Computed values

Task: estimate the DD-r2SCAN result for the Tc_i defect in diamond cubic Si (Fd-3m, #227) (total magnetic moment 0 μB for q = +1 and 1 μB for q = 0) (remark: such values missed their lab check).
Answer: Franck–Condon energy EFC in final charge state +1, from the ground-state geometry of initial charge state 0 0.02 eV, Huang-Rhys parameter for charge state +1, from the relaxed geometry of charge state 0 0.55, effective phonon energy at charge +1, +1/0 configuration coordinate 29 meV, Franck–Condon energy EFC in final charge state 0, from the ground-state geometry of initial charge state +1 0.02 eV, Huang-Rhys parameter for charge state 0, from the relaxed geometry of charge state +1 0.55 and effective phonon energy at charge 0, +1/0 configuration coordinate 29 meV

Task: estimate the DFT (r2SCAN) result for the C_O defect in monoclinic HfO2 (P21/c, #14) (O site with Hf coordination number 4 and average bond distance 2.20 Å, supercell moment 0 μB for charge 0, 1 μB for charge -1) (remark: one charge is never the lowest (negative U); the spin is unsure; a lower electronic state was found; from an extrapolated curve; such values missed their lab check).
Answer: Franck–Condon energy EFC in final charge state -1, from the ground-state geometry of initial charge state 0 3.33 eV

Q: What does DD-r2SCAN give for the Au_i defect in alpha-quartz SiO2 (total magnetic moment 1 μB for q = +2 and 0 μB for q = +1) (remark: such values missed their lab check)?
A: The Franck–Condon energy EFC in final charge state +2, from the ground-state geometry of initial charge state +1 is 1.16 eV, the Huang-Rhys parameter for charge state +2, from the relaxed geometry of charge state +1 is 32, the effective phonon energy at charge +2, +2/+1 configuration coordinate is 28 meV, the Franck–Condon energy EFC in final charge state +1, from the ground-state geometry of initial charge state +2 is 1.26 eV, the Huang-Rhys parameter for charge state +1, from the relaxed geometry of charge state +2 is 38 and the effective phonon energy at charge +1, +2/+1 configuration coordinate is 26 meV.

Task: estimate the HISS result for Os on Zr's site in monoclinic ZrO2 (P21/c) (net spin 0 μB at charge -2 and 1 μB at charge -3, in a metastable form at charge -2) (remark: a lower electronic state was found; one charge is never the lowest (negative U); from an extrapolated curve; such values missed their lab check).
Answer: Franck–Condon energy EFC in final charge state -3, from the ground-state geometry of initial charge state -2 3.38 eV

Task: estimate the HISS result for Li on Ga's site next to a vacancy of N in wurtzite GaN (P63mc) (net spin 1 μB at charge 0 and 0 μB at charge -1, in a metastable form at charge -1) (remark: one charge is never the lowest (negative U); such values missed their lab check).
Answer: Franck–Condon energy EFC in final charge state 0, from the ground-state geometry of initial charge state -1 1.04 eV, Huang-Rhys parameter for charge state 0, from the relaxed geometry of charge state -1 42, effective phonon energy at charge 0, 0/-1 configuration coordinate 22 meV, Franck–Condon energy EFC in final charge state -1, from the ground-state geometry of initial charge state 0 1.11 eV, Huang-Rhys parameter for charge state -1, from the relaxed geometry of charge state 0 40 and effective phonon energy at charge -1, 0/-1 configuration coordinate 25 meV

Q: What does DD-r2SCAN give for the Se_N defect in beta-Si3N4 (P63/m, #176) (N site in a shell of 3 Si, mean radius 1.73 Å, charge states +1 and 0 with net moments of 0 μB and 1 μB respectively, the +1 state being metastable) (remark: one charge is never the lowest (negative U); from an extrapolated curve; such values missed their lab check)?
A: The Franck–Condon energy EFC in final charge state 0, from the ground-state geometry of initial charge state +1 is 2.20 eV.

Task: estimate the DFT (r2SCAN) result for the V_Si defect in hafnon (HfSiO4) (total magnetic moment 3 μB for q = +1 and 2 μB for q = 0) (remark: the same atoms are lower as another defect; the spin is unsure; from an extrapolated curve; such values missed their lab check).
Answer: Franck–Condon energy EFC in final charge state +1, from the ground-state geometry of initial charge state 0 0.92 eV and Huang-Rhys parameter for charge state +1, from the relaxed geometry of charge state 0 26

Q: What does HISS give for the Rh_i defect in 4H-SiC (P63mc, #186) (total spin moment of 2 μB in the +1 charge state and 1 μB in the 0 charge state, with a metastable structure in the +1 charge state) (remark: such values missed their lab check)?
A: The Franck–Condon energy EFC in final charge state +1, from the ground-state geometry of initial charge state 0 is 0.55 eV, the Huang-Rhys parameter for charge state +1, from the relaxed geometry of charge state 0 is 22, the effective phonon energy at charge +1, +1/0 configuration coordinate is 22 meV, the Franck–Condon energy EFC in final charge state 0, from the ground-state geometry of initial charge state +1 is 0.76 eV, the Huang-Rhys parameter for charge state 0, from the relaxed geometry of charge state +1 is 17 and the effective phonon energy at charge 0, +1/0 configuration coordinate is 42 meV.

Task: estimate the HISS result for the C_O defect in β-Ga2O3 (O site in a shell of 3 Ga, mean radius 1.87 Å, charge states +2 and +1 with net moments of 0 μB and 1 μB respectively, the +2 state being metastable) (remark: one charge is never the lowest (negative U); a lower electronic state was found; such values missed their lab check).
Answer: Franck–Condon energy EFC in final charge state +2, from the ground-state geometry of initial charge state +1 1.61 eV, Huang-Rhys parameter for charge state +2, from the relaxed geometry of charge state +1 44, effective phonon energy at charge +2, +2/+1 configuration coordinate 32 meV, Franck–Condon energy EFC in final charge state +1, from the ground-state geometry of initial charge state +2 1.73 eV, Huang-Rhys parameter for charge state +1, from the relaxed geometry of charge state +2 46 and effective phonon energy at charge +1, +2/+1 configuration coordinate 34 meV

Task: estimate the DFT (r2SCAN) result for a nearest-neighbor V_O–Sn_Ga pair in InGaZnO4 (P2/m, #10) (ordered cations, at the O site with nearest neighbours 2 Ga + 2 Zn (d_avg = 1.99 Å), spin moment 1 μB in the +2 charge state and 0 μB in the +1 charge state) (remark: one charge is never the lowest (negative U); the pair isn't bound at some charges; from an extrapolated curve; such values missed their lab check).
Answer: Franck–Condon energy EFC in final charge state +2, from the ground-state geometry of initial charge state +1 0.79 eV and Huang-Rhys parameter for charge state +2, from the relaxed geometry of charge state +1 32

Q: What does DFT (r2SCAN) give for the C_i defect in alpha-Al2O3 (R-3c, #167) (total magnetic moment 1 μB for q = -1 and 0 μB for q = -2) (remark: such values missed their lab check)?
A: The Franck–Condon energy EFC in final charge state -1, from the ground-state geometry of initial charge state -2 is 1.58 eV, the Huang-Rhys parameter for charge state -1, from the relaxed geometry of charge state -2 is 35, the effective phonon energy at charge -1, -1/-2 configuration coordinate is 38 meV, the Franck–Condon energy EFC in final charge state -2, from the ground-state geometry of initial charge state -1 is 1.97 eV, the Huang-Rhys parameter for charge state -2, from the relaxed geometry of charge state -1 is 32 and the effective phonon energy at charge -2, -1/-2 configuration coordinate is 57 meV.

Q: What does HISS give for the Mn_La defect in hexagonal La2O3 (total spin moment of 3 μB in the +1 charge state and 4 μB in the 0 charge state, with a metastable structure in the +1 charge state) (remark: one charge is never the lowest (negative U); may be a broken-symmetry spin state; such values missed their lab check)?
A: The Franck–Condon energy EFC in final charge state +1, from the ground-state geometry of initial charge state 0 is 1.12 eV, the Huang-Rhys parameter for charge state +1, from the relaxed geometry of charge state 0 is 41, the effective phonon energy at charge +1, +1/0 configuration coordinate is 22 meV, the Franck–Condon energy EFC in final charge state 0, from the ground-state geometry of initial charge state +1 is 1.22 eV, the Huang-Rhys parameter for charge state 0, from the relaxed geometry of charge state +1 is 42 and the effective phonon energy at charge 0, +1/0 configuration coordinate is 25 meV.

Task: estimate the DFT (r2SCAN) result for the C_N defect in 2H-AlN (total magnetic moment 1 μB for q = +4 and 0 μB for q = +3) (remark: it has rearranged away from the named sites; one charge is never the lowest (negative U); the spin is unsure; a lower electronic state was found; an unsure charge correction; one charge would lose its carrier to a band; such values missed their lab check).
Answer: Franck–Condon energy EFC in final charge state +4, from the ground-state geometry of initial charge state +3 1.15 eV, Huang-Rhys parameter for charge state +4, from the relaxed geometry of charge state +3 25, effective phonon energy at charge +4, +4/+3 configuration coordinate 42 meV, Franck–Condon energy EFC in final charge state +3, from the ground-state geometry of initial charge state +4 1.19 eV, Huang-Rhys parameter for charge state +3, from the relaxed geometry of charge state +4 31 and effective phonon energy at charge +3, +4/+3 configuration coordinate 33 meV

Task: estimate the DD-r2SCAN result for the Ge_i defect in zinc-blende Si0.5Ge0.5 (ordered-alloy cell, N↑ − N↓ equivalent to 0 μB with defect charge +2 and 1 μB with defect charge +1) (remark: one charge is never the lowest (negative U); such values missed their lab check).
Answer: Franck–Condon energy EFC in final charge state +2, from the ground-state geometry of initial charge state +1 0.10 eV, Huang-Rhys parameter for charge state +2, from the relaxed geometry of charge state +1 6.3, effective phonon energy at charge +2, +2/+1 configuration coordinate 16 meV, Franck–Condon energy EFC in final charge state +1, from the ground-state geometry of initial charge state +2 0.08 eV, Huang-Rhys parameter for charge state +1, from the relaxed geometry of charge state +2 5.5 and effective phonon energy at charge +1, +2/+1 configuration coordinate 15 meV

Q: What does hybrid DFT (HSE06) give for the V_O defect in ordered Hf0.5Zr0.5O2 (Pc, #7) (2Hf+2Zr-coordinated O site (mean 2.19 Å), net spin polarization 0 μB in the 0 charge state and 1 μB in the -1 charge state, 0 state taken in its metastable configuration) (remark: from an extrapolated curve; such values missed their lab check)?
A: The Franck–Condon energy EFC in final charge state -1, from the ground-state geometry of initial charge state 0 is 0.74 eV and the Huang-Rhys parameter for charge state -1, from the relaxed geometry of charge state 0 is 19.